{"formula": "Mg4CdO5", "sg": "I4/m", "xc": "DD-RSH-CAM", "calculated band gap [eV]": 5.45}
{"formula": "ScNaS2", "sg": "R-3m", "xc": "HSE06", "calculated band gap [eV]": 2.75}